{"compound": "simple cubic bismuth", "system": "started as P21/m", "method": "DFT-LDA", "remark": "doubtful: it includes the strain energy of another functional's geometry", "relative total energy (Pm3̄m phase taken as zero) [meV atom⁻¹]": -1.43}
{"compound": "cubic PbTiO3", "space_group": "Pm-3m", "system": "started as Pmmm", "method": "DFT-LDA", "relative total energy (Pm3̄m phase taken as zero) [meV atom⁻¹]": 0.00}